Computed values

NbNi2 (Cmcm), (100) surface, 7.8 Å film by HSEsol → density of states within about 0.2 eV of the Fermi level 0.734 states/eV per atom
LiCaGaF6 (P312, no. 149) by PBEsol+D3(BJ) → calculated band gap 6.6 eV